{"formula": "Ge2 O6 Te1", "sg": "P-31m", "xc": "r2SCAN+rVV10", "formation energy [eV/atom]": -1.54}
{"formula": "C2 Y3", "sg": "P-3m1", "xc": "r2SCAN+D4", "density [g/cm³]": 4.59, "energy above competing phases [meV/atom]": 10, "states at Fermi level [per eV per atom]": 0.34}
{"formula": "O4 Pb1 Sr3", "sg": "I-43m", "case": "start: r²SCAN, carriers: holes", "xc": "G0W0@r2SCAN, with spin-orbit coupling where it matters, at 300 K", "density-of-states mass of the holes by G0W0 [mₑ]": 0.27}
{"formula": "YTa3O6", "sg": "P-62m", "case": "temperature: 300", "xc": "Boltzmann equation in PET-MAD, on a structure that the potential relaxed and DFT didn't", "share of the lattice thermal conductivity that is tunnelling between modes at 300 K by the Boltzmann equation in a learned potential [%]": 0.75, "share of the heat-carrying phonons' scattering that is by four-phonon collisions at 300 K by the Boltzmann equation in a learned potential [%]": 4.1, "free path beyond which half of the heat is carried at 300 K by the Boltzmann equation in a learned potential [nm]": 96.9, "lattice thermal conductivity along a at 300 K by the Boltzmann equation in a learned potential [W/(m K)]": 45.80, "lattice thermal conductivity along b at 300 K by the Boltzmann equation in a learned potential [W/(m K)]": 45.80, "lattice thermal conductivity along c at 300 K by the Boltzmann equation in a learned potential [W/(m K)]": 14.35}
{"formula": "Ti4Nb3C2N5", "sg": "R-3m", "xc": "DFT-r2SCAN", "volume [Å³/atom]": 10.2}
{"formula": "Al2Ge2O7", "sg": "C2/c", "xc": "DFT-HSE06", "formation energy [eV/atom]": -2.36}
{"formula": "Bi2 Cd1 Ir2 Sr1", "sg": "P-4m2", "xc": "DFT-r2SCAN", "density [g/cm³]": 11.13, "energy above competing phases [meV/atom]": 339, "cohesive energy [eV/atom]": 3.67, "states at Fermi level [per eV per atom]": 0.80}
{"formula": "Pd6 Sb2 Si1", "sg": "P-62m", "xc": "r2SCAN, from the optical spectrum", "plasma energy of the free electrons [eV]": 4.23}
{"formula": "GeSi2O6", "sg": "P43212", "case": "(116) surface", "xc": "DFT-r2SCAN", "surface energy [J/m2]": 1.73}
{"formula": "BaRh3Ge2", "sg": "P6/mmm", "case": "(20-21) surface", "xc": "DFT-r2SCAN", "surface energy [J/m2]": 1.24}
{"formula": "Br2 Pr1", "sg": "I4/mmm", "xc": "rev-vdW-DF2", "volume [Å³/atom]": 28.5}
{"formula": "Ge2 In4 Mg1 P8 Zn1", "sg": "P-42m", "xc": "DFT-r2SCAN", "formation energy [eV/atom]": -0.34}